Ge7C5 (R3)
functional: DFT-PBEsol
mean electron effective mass: 0.33 m_e

monoclinic Ga₄TeSe₃ (P2/m, monoclinic), +1.5% biaxial strain in the (001) plane
functional: PBE+D3(BJ)
remark: doubtful: the gap is so narrow that the bands may be inverted
mean electron effective mass: 0.08 m_e

monoclinic AlInS₃ (Cm, monoclinic), -3% uniaxial strain along [010]
functional: DFT (LDA)
mean electron effective mass: 0.39 m_e

CdSnO2 (P4/nmm), at 3 GPa
functional: DFT (LDA)
mean electron effective mass: 0.59 m_e

rhombohedral Bi₂Sb₂S₃Se₃ (R3m, rhombohedral), +1.5% uniaxial strain along [1-100]
functional: revPBE+D3
remark: doubtful: the gap is so narrow that the bands may be inverted
mean electron effective mass: 0.20 m_e

monoclinic AlGaSb₂ (Cm, monoclinic), +0.8% uniaxial strain along [001]
functional: DFT (LDA)
remark: doubtful: the gap is so narrow that the bands may be inverted
mean electron effective mass: 0.07 m_e

trigonal PbSbAsO₆ (P3̄1c, trigonal), -1.2% biaxial strain in the (0001) plane
functional: DFT (LDA)
mean electron effective mass: 0.35 m_e

rhombohedral ZrPbLa₂O₆ (R32, rhombohedral)
functional: DFT-PBE
mean electron effective mass: 1.77 m_e

rhombohedral perovskite CsGeI₃, +1% biaxial strain in the (11-20) plane, other dimensions held
functional: DFT-PBEsol
mean electron effective mass: 0.23 m_e

rhombohedral ZnCa₃O₄ (R3̄m, rhombohedral)
functional: DFT-r2SCAN
mean electron effective mass: 0.49 m_e

tetragonal Sn₃ZnO₄ (P4mm, tetragonal)
functional: PBE+D3(BJ)
mean electron effective mass: 0.49 m_e

monoclinic SnMgO₂ (Pm, monoclinic), at 5 GPa
functional: PBE+D3(BJ)
mean electron effective mass: 0.52 m_e